Calculated properties

Compound	Symmetry	System	Theory	Remark	Isotropic ¹⁷O hyperfine coupling a [MHz]	Axial ¹⁷O hyperfine coupling b (A∥ = a + 2b) [MHz]	Quadrupole coupling eQVzz/h of ¹⁷O [MHz]	Net spin on the atom (in its Voronoi cell) [electrons]
alpha-quartz silicon(IV) oxide	P3₂21	arsenic–fluorine defect pair (As_Si–F_O), charge -1, spin 1/2, about C1 symmetry, nucleus: O with 2 Si at 1.61 Å, 3.53 Å from the atom with the most spin	DD-PBE0 on HSE06 geometries	this charge is never the stable one	-4.45	-1.13	-5.66	0.015